* ZB indium monophosphide, point defect Ga_P, charge +3, spin 1/2, about Cs symmetry, nucleus: P with 4 In at 2.56 to 2.59 Å, 3.21 Å from the atom with the most spin, mean of 2 alike: r2SCAN on HSE06 geometries (remark: this charge is never the stable one; the isotropic part lacks core polarization) isotropic ³¹P hyperfine coupling constant 133 MHz, ³¹P dipolar HFC A_dip (A∥ = A_iso + 2A_dip) 28.7 MHz
* wurtzite gallium mononitride, Fe_Ga-P_N pair, charge -1, spin 2, about Cs symmetry, nucleus: P with 3 Ga at 2.20 Å and 1 Fe at 2.25 Å, part of the defect, 2.25 Å from the atom with the most spin: DD-PBE0 on HSE06 geometries (remark: the isotropic part lacks core polarization) isotropic ³¹P hyperfine coupling constant 59.6 MHz, ³¹P dipolar HFC A_dip (A∥ = A_iso + 2A_dip) 4.51 MHz
* 3C-gallium monophosphide, point defect Mn_Ga, charge 0, spin 2, about C3v symmetry, nucleus: P with 4 Ga at 2.36 Å, 5.98 Å from the atom with the most spin, mean of 3 alike: HSE06 (remark: the isotropic part lacks core polarization) isotropic ³¹P hyperfine coupling constant 0.34 MHz, ³¹P dipolar HFC A_dip (A∥ = A_iso + 2A_dip) -2.75 MHz
* hafnium(IV) silicate (I41/amd, no. 141), P_Si-Ti_Hf pair, charge -1, spin 1, about Cs symmetry, nucleus: P with 4 O at 1.51 to 1.56 Å, part of the defect, 3.17 Å from the atom with the most spin: PBEsol on HSE06 geometries (remark: the isotropic part lacks core polarization; in a test radical the isotropic part was over 25% off the all-electron value) isotropic ³¹P hyperfine coupling constant 3.29 MHz, ³¹P dipolar HFC A_dip (A∥ = A_iso + 2A_dip) 1.44 MHz